Q: What does DFT-PBE give for Cd1 Se3 Zn2 (P3m1, no. 156)?
A: The theoretical smallest direct gap is 0.711 eV.

Task: estimate the DFT-r2SCAN result for Cu1 Ga1 O8 W2 (C2/c, no. 15) (under biaxial strain of -2% in the (100) plane).
Answer: theoretical smallest direct gap 1.010 eV

Q: What does HSE06@PBE give for Li3 Na1 S2 (Fd-3m, no. 227)?
A: The theoretical smallest direct gap is 4.404 eV.

Q: What does DFT-r2SCAN give for Cd1 Mg2 S3 Se1 Zn1 (Cm, no. 8)?
A: The theoretical smallest direct gap is 2.606 eV.